First-principles data

| Compound | Space group | Method | Remark | Result |
|---|---|---|---|---|
| monoclinic BaSr₅O₆ | C2/m | DFT-r2SCAN | - | mean Bader effective charge QB of Ba 1.45 e; mean Bader effective charge QB of Sr 1.54 e; mean Bader effective charge QB of O -1.52 e |
| orthorhombic Sc₂TiPd₅ | Pbam | DFT-r2SCAN | - | plasma frequency 3.06 eV; rms electron group velocity at EF 3.00 ×10⁵ m/s; resistivity–mean free path product (ρλ) 17.2 ×10⁻¹⁶ Ω m²; minimum plasma frequency 2.72 eV; ωp,max 3.34 eV; resistivity × MFP along the best axis 14.9 ×10⁻¹⁶ Ω m² |
| cubic V₆RuGe | Pm3̄ | DFT-r2SCAN | metallic, and in good metals electrons carry most of the heat | Pugh's ratio B/G 2.29; P-wave velocity VP 6.77 km/s; speed of sound (transverse waves) 3.55 km/s; mean acoustic wave velocity 3.97 km/s; Debye temperature TD 499 K; minimum lattice thermal conductivity 1.4 W m⁻¹ K⁻¹ |
| Nb2PdTe6 | C2/m | r²SCAN+rVV10 | - | bulk modulus 33 GPa |
| Sc6Ge2BiTe3 | C2/m | DFT-r2SCAN | - | C44 62.1 GPa; C55 39.6 GPa; C66 36.3 GPa; C15 9.3 GPa; C25 -4.7 GPa; C35 -3.6 GPa |
| cubic AlNbO₄ | F4̄3m | DFT-HSE06 | - | calculated min. direct gap 6.58 eV; calculated band gap with SOC 6.58 eV |
| orthorhombic BiMnAlO₅ | Pbam | r²SCAN+U | - | band-gap shift per unit pressure 1.0 meV/GPa; calculated band gap volume deformation potential -0.18 eV; calculated change in the smallest direct energy gap per unit volumetric strain -0.43 eV; volume scaling exponent of the magnetic moment 0.49; K 184 GPa |
| tetragonal BaCu₂As₂ | P4/nmm | DFT-r2SCAN | - | Ba 5p electron count per atom (filled states) 6.0; occupied Ba 5p band centre relative to EF -13.15 eV; Cu 3d electron count per atom (filled states) 9.7; occupied Cu 3d band centre relative to EF -2.89 eV; As 4s electron count per atom (filled states) 1.8; occupied As 4s band centre relative to EF -10.83 eV |
| rhombohedral Rb₂PoTe₃O₁₂ | R3̄m | r²SCAN shifted to the HSE06 gap | - | refractive index in the long-wavelength limit 1.95; electronic part of the relative permittivity (εel) 3.82; index of refraction at 589 nm 2.03; double refraction at long wavelengths 0.037; optical birefringence at 589 nm 0.053; Abbe coefficient 14 |
| orthorhombic Mg₃TaRh₄ | Pmmm | DFT-r2SCAN | - | worst-axis ρ0λ 23.4 ×10⁻¹⁶ Ω m² |
| cubic Ti₆Ni₇Ga₁₆ | Fm3̄m | DFT-r2SCAN | - | ΔEf -0.45 eV atom⁻¹ |
| monoclinic Ni₄ZnSn | C2/m | DFT-r2SCAN | - | EFG tensor eigenvalue Vzz for Zn 3.94 ×10²¹ V/m²; Zn quadrupolar asymmetry parameter ηQ 0.04; Zn quadrupolar coupling constant CQ (absolute value) 11.6 MHz; highest nuclear quadrupole resonance frequency of zinc 3.49 MHz; EFG tensor eigenvalue Vzz for Sn 7.57 ×10²¹ V/m²; Sn quadrupolar asymmetry parameter ηQ 0.80 |
| monoclinic Ba₂TeO₅ | C2/c | DFT-r2SCAN | - | calculated min. direct gap 3.28 eV; calculated band gap with SOC 3.29 eV |
| Hf2Ta3Ru | P63/mmc | DFT-r2SCAN | - | plasma frequency 2.99 eV; rms electron group velocity at EF 4.11 ×10⁵ m/s; resistivity–mean free path product (ρλ) 24.1 ×10⁻¹⁶ Ω m²; minimum plasma frequency 1.96 eV; ωp,max 3.39 eV; resistivity × MFP along the best axis 19.4 ×10⁻¹⁶ Ω m² |
| tetragonal La₂Ni₃Ga₄Al | P4̄m2 | DFT-r2SCAN | - | worst-axis ρ0λ 34.7 ×10⁻¹⁶ Ω m² |
| monoclinic Fr₆H₅I | C2/m | r²SCAN+rVV10 | - | EFG tensor eigenvalue Vzz for I -0.91 ×10²¹ V/m²; I quadrupolar asymmetry parameter ηQ 0.90; I quadrupolar coupling constant CQ (absolute value) 15.1 MHz; highest nuclear quadrupole resonance frequency of iodine 4.05 MHz |